Simulation summary

formula	symmetry	system	theory	remark	result
beta-Si3N4	P63/m	C on Si's site next to interstitial H, net spin 0 μB at charge -1 and 1 μB at charge -2	DD-r2SCAN	it has rearranged away from the named sites; one charge is never the lowest (negative U); such values missed their lab check	E_abs for electron photoemission to the conduction band from q = -2 (vertical) 3.78 eV; Eem for hole capture at q = -2 (vertical, if radiative) 3.17 eV
monoclinic HfO2	P21/c	interstitial Ir, net spin 1 μB at charge +4 and 0 μB at charge +3	HSE06	an unsure charge correction; the host also self-traps holes; such energies were too low in their lab check	vertical photoionisation energy for hole release from charge state +4 1.66 eV
4H-SiC	-	Nb atom occupying a Si lattice site (Nb_Si), at the k site of Si, total magnetic moment 1 μ_B for q = 0 and 2 μ_B for q = -1	HSE06	such energies were too low in their lab check	E_abs for electron photoemission to the conduction band from q = -1 (vertical) 0.69 eV; Eem for hole capture at q = -1 (vertical, if radiative) 2.45 eV
corundum (Al2O3)	-	Sb atom occupying an Al lattice site (Sb_Al), total magnetic moment 0 μB for q = 0 and 1 μB for q = -1	HSE06	such energies were too low in their lab check	E_abs for electron photoemission to the conduction band from q = -1 (vertical) 3.03 eV; Eem for hole capture at q = -1 (vertical, if radiative) 5.08 eV
rutile TiO2	P42/mnm	Ag on Ti's site, net spin 1 μB at charge 0 and 0 μB at charge -1, in a metastable form at charge 0	r2SCAN	the spin is unsure; depends on the cell's size; the host also self-traps holes; such energies were too low in their lab check	vertical photoionisation energy for hole release from charge state 0 1.03 eV
InGaZnO4	P2/m	Tc on Ga's site, with its cations ordered, net spin 3 μB at charge +1 and 4 μB at charge 0	HSE06	such energies were too low in their lab check	E_abs for electron photoemission to the conduction band from q = 0 (vertical) 1.68 eV; Eem for hole capture at q = 0 (vertical, if radiative) 1.34 eV
monoclinic ZrO2	P21/c	Si atom occupying a Zr lattice site (Si_Zr), N↑ − N↓ equivalent to 0 μB at q = 0 and 1 μB at q = -1, higher-lying local minimum at q = 0	r2SCAN	such energies were too low in their lab check	E_abs for electron photoemission to the conduction band from q = -1 (vertical) 2.26 eV
monoclinic Ga2O3	-	Ag atom occupying a Ga lattice site (Ag_Ga), on Ga bonded to 6 O at 2.00 Å on average, magnetization 1 μB per cell at charge +1 and 2 μB per cell at charge 0	r2SCAN	the host also self-traps holes; such energies were too low in their lab check	vertical photoionisation energy for hole release from charge state +1 1.36 eV
ordered Hf0.5Zr0.5O2	Pc	W atom occupying a Hf lattice site (W_Hf), total magnetic moment 2 μB for q = 0 and 3 μB for q = -1	DD-r2SCAN	such values missed their lab check	E_abs for electron photoemission to the conduction band from q = -1 (vertical) 2.69 eV
alpha-quartz SiO2	P3221	pair made of a vacant O site and a S atom occupying an O lattice site (Va_O–S_O), N↑ − N↓ equivalent to 1 μB at q = -1 and 0 μB at q = -2, higher-lying local minimum at q = -2	DD-r2SCAN	the same atoms are lower as another defect; such values missed their lab check	E_abs for electron photoemission to the conduction band from q = -2 (vertical) 2.91 eV; Eem for hole capture at q = -2 (vertical, if radiative) 7.67 eV
CuAu-I ordered InGaAs2	P-4m2	Pt on Ga's site, net spin 1 μB at charge 0 and 0 μB at charge -1	HSE06	such energies were too low in their lab check	E_abs for electron photoemission to the conduction band from q = -1 (vertical) 0.30 eV; Eem for hole capture at q = -1 (vertical, if radiative) 0.33 eV
hexagonal La2O3	P-3m1	vacant O site (Va_O), oxygen site having 4 lanthanum neighbours, mean distance 2.39 Å, excess of spin-up over spin-down worth 1 μB at charge -1 and 2 μB at charge -2, charge -1 relaxed to a metastable form	HISS	one charge is never the lowest (negative U); the spin is unsure; such values missed their lab check	E_abs for electron photoemission to the conduction band from q = -2 (vertical) 1.26 eV
zircon-type HfSiO4	-	P atom occupying a Si lattice site (P_Si), total magnetic moment 0 μB for q = +1 and 1 μB for q = 0	r2SCAN	one charge is never the lowest (negative U); such energies were too low in their lab check	E_abs for electron photoemission to the conduction band from q = 0 (vertical) 3.28 eV; Eem for hole capture at q = 0 (vertical, if radiative) 2.71 eV
wurtzite AlN	-	Ge atom occupying an Al lattice site (Ge_Al), total magnetic moment 1 μB for q = 0 and 0 μB for q = -1	r2SCAN	one charge is never the lowest (negative U); such energies were too low in their lab check	E_abs for electron photoemission to the conduction band from q = -1 (vertical) 2.49 eV; Eem for hole capture at q = -1 (vertical, if radiative) 2.41 eV
diamond cubic Si	Fd-3m	Ca interstitial (Ca_i), total magnetic moment 1 μB for q = +1 and 2 μB for q = 0	HISS	the spin is unsure; depends on the cell's size; such values missed their lab check	E_abs for electron photoemission to the conduction band from q = 0 (vertical) 0.05 eV; Eem for hole capture at q = 0 (vertical, if radiative) 1.36 eV; vertical photoionisation energy for hole release from charge state +1 1.40 eV
sinoite (Si2N2O)	-	vacant Si site (Va_Si), N↑ − N↓ equivalent to 0 μB at q = -2 and 1 μB at q = -3, higher-lying local minimum at q = -3	HISS	a lower electronic state was found; such values missed their lab check	E_abs for electron photoemission to the conduction band from q = -3 (vertical) 6.07 eV; Eem for hole capture at q = -3 (vertical, if radiative) 1.36 eV
bixbyite In2O3	Ia-3	Fe on In's site, on the In site with 6 O neighbours at a mean 2.19 Å, net spin 4 μB at charge +1 and 5 μB at charge 0	HISS	the host also self-traps holes; such values missed their lab check	vertical photoionisation energy for hole release from charge state +1 1.99 eV
diamond-cubic Ge	Fd-3m	substitutional Au (Au_Ge), total magnetic moment 0 μB for q = -1 and 1 μB for q = -2	DD-r2SCAN	the spin is unsure; such values missed their lab check	E_abs for electron photoemission to the conduction band from q = -2 (vertical) 0.18 eV; Eem for hole capture at q = -2 (vertical, if radiative) 0.53 eV; vertical photoionisation energy for hole release from charge state -1 0.67 eV